4H-SiC in P63mc, Ga on Si's site, 4H polytype, hexagonal (h) Si site, charge -1, no free-carrier scattering, 1e20 defects/cm³, averaged over directions by PBEsol (partly with r²SCAN force constants) + T-matrix and Boltzmann transport (remark: the same calculation in r2SCAN missed its lab check on dopants that give free carriers; from a small supercell, whose images affect the defect strongly) → κ_lat at room temperature with the defects modeled as pure mass disorder 228 W/(m·K)